DFT-PBEsol run on zirconium tantalum carbide ZrTaC, (110) slab, film thickness ~9 Å, plane indexed on the ordered lattice, Si replacing the outermost C atoms finished: mean distance to the nearest neighbour = 2.216 Å, height between the outermost atoms = 8.898 Å, distance from a replaced site to the nearest atom of the rest of the film = 2.547 Å